{"compound": "CsRbNa4Cu2S4", "space_group": "Cmmm", "method": "HSE06", "remark": "doubtful: it includes the strain energy of another functional's geometry", "enthalpy of mixing ΔH_mix from the I4/mmm end members CsNa₂CuS₂ and RbNa₂CuS₂ [meV/atom]": 0.693}